Task: estimate the LAK with a full core hole on r²SCAN geometries result for an O atom (neighbours Zn at 1.84 Å (which has 4 O), In at 2.09 Å (5 O), In at 2.14 Å (5 O); 2.79 Å from the defect) at an O vacancy (charge +2; the missing O was bonded to 1 Ga and 3 Zn; nearest metals Zn at 1.8 Å, Ga at 2.0 Å, Zn at 2.8 Å, Zn at 2.8 Å and In at 3.5 Å) in a-InGaZnO4 at a low density of 5.24 g/cm³ (1 eV broadening applied, energy calibrant: measured ZnO peak) (remark: such values missed their lab check; a learned potential made the glass; includes a lasting rearrangement of the glass).
Answer: leading-edge position of the O K-edge XAS at σ_abs = 0.25 Mb 531.38 eV, E_centroid (O K-edge XAS, 528–548 eV) 538.59 eV, energy position of peak 1 of 3 in the O K-edge X-ray absorption near-edge structure 532.8 eV, position of the 2nd of 3 oxygen K-edge absorption peaks 537.6 eV and position of the 3rd of 3 oxygen K-edge X-ray absorption peaks 544.4 eV